Calculated properties

Formula; Symmetry; Theory; Bulk modulus [GPa]
TiMoTaC3; C2/m; PET-OMat-S (machine-learned potential); 295